Computed values

Crystal; System; Functional; Remark; QCC C_Q for In-115 [MHz]
low-density amorphous InGaZnO4 (5.24 g/cm³); In atom (bonded to 6 O at 2.09 to 2.28 Å), defect-free, quenched sample 6; LAK on r2SCAN geometries; "such values missed their lab check, which had only other elements; a learned potential made the glass"; -192